GW (G₀W₀@HSE06) predicts that Rb2PbSe2O8 (R-3m, no. 166) has a computed band gap of 6.64 eV.
SevenNet-0 (machine-learned potential) gives CaTiH5 (Imma) (remark: doubtful: it relaxed to a cell whose proportions differ from the given one's by over 8%) a lowest optical phonon at the zone centre (negative if imaginary) of -349.0 cm⁻¹.
DFT-HSE06 predicts that TiTa5Ge3 (R3, no. 146) (+1.6% equibiaxial strain in (0001)) has a computed band gap of 0.00 eV.
mTASK predicts that rutile NiF2 (P42/mnm) has a largest spin moment on one atom of 1.809 μB. When it is measured, the ordered moment is 2 μB (rutile, for Ni).
DFT-PBEsol gives Pt6CdAl (P4/mmm, no. 123) a formation energy of -0.44 eV/atom.
DFT-r2SCAN gives Gd3In5O12 (Ia-3d, no. 230) a hole mass (harmonic mean over directions) of 2.285 m_e, a shear modulus (Hill average) of 56.87 GPa, a Young's modulus (Hill average) of 150.3 GPa, an elastic constant C11 of 213.9 GPa, an elastic constant C12 of 104.2 GPa and an elastic constant C44 of 58.28 GPa.
PET-MAD-S 1.6 (machine-learned potential) gives YRuIr (Imma, no. 74) a volume of 17.8 Å³/atom.
PET-MAD-S 1.6 (machine-learned potential) predicts that Cu2Zn2SSe3 (Cmmm, no. 65) has a volume of 17.1 Å³/atom.
PET-OMat-S+D3(BJ) (machine-learned potential) gives CH6BF4N3 (R3m, no. 160) (at p = 3 GPa) (remark: without LO-TO splitting) a highest zone-center phonon frequency of 3558 cm-1.
DFT-HSE06 gives Pb2SnTi3O9 (P4/mmm, no. 123) (at p = 6 GPa) a computed smallest direct gap of 2.297 eV.
LAK gives NiAs-type NbS (+1.5% axial strain in the [1-100] direction) a density of states within about 0.2 eV of the Fermi level of 0.643 states/eV per atom and a mean Fermi velocity of 5.558 10⁵ m/s.
DFT-r2SCAN gives Ni6PtPd (Fm-3m, no. 225) a volume of 11.9 Å³/atom.